## GaZn₂CuTe₄ (I-42m), (102)-oriented surface
DFT (r2SCAN) results
surface formation energy: 0.36 J m⁻²

## orthorhombic SnCaO₃, (112)-oriented surface
DFT (r2SCAN) results
surface formation energy: 1.45 J m⁻²

## Cu₄BaO₄ (P4/nbm), (100)-oriented surface
DFT (r2SCAN) results
oxygen adsorption energy calculated with the r²SCAN functional: 2.31 eV
energy of adsorption of OOH (r²SCAN meta-GGA): 3.56 eV
r²SCAN adsorption energy difference ΔE_O − ΔE_OOH: -1.25 eV

## Y₂Pb₂O₇ (Fd-3m)
DFT (r2SCAN) results
formation energy from the elements: -2.32 eV/atom

## Mo₈AuCo₇Sr₁₆O₄₈ (P-1)
r²SCAN+U results
rigidity modulus: 58 GPa
elastic modulus (E): 153 GPa

## Li₂GeSe₃ (Cmc2₁)
derived from HSE06, and from the study of doping limits (r²SCAN, against HSE06's band edges) results
energy difference between the n-type and p-type doping limits: 1.69 eV

## La₃NTe (Cmcm)
r²SCAN+rVV10 results
mean atomic volume: 27.9 Å^3/atom

## Ta₃YN₆ (P2₁/m)
hybrid DFT (HSE06) results
calculated band gap: 1.30 eV